Within HSE, the (S_O–Na_i) defect complex in α-quartz O2Si in #154 (ground-state configuration in each charge state) (remark: depends on the cell's size; not checked against measurements) is found to have a pressure coefficient of the (0/-1) transition level relative to the valence band maximum of 20 meV/GPa and a pressure coefficient of EC − ε(0/-1) of 85 meV/GPa.
Within HSE, the (Hf_La–N_O) defect complex in hexagonal La2O3 in #164 (ground-state configuration in each charge state) (remark: an unsure charge correction; its two charges lie on unlike sites or axes; not checked against measurements) is found to have a pressure coefficient of the (+3/0) transition level relative to the valence band maximum of -13 meV/GPa and a pressure coefficient of EC − ε(+3/0) of 18 meV/GPa.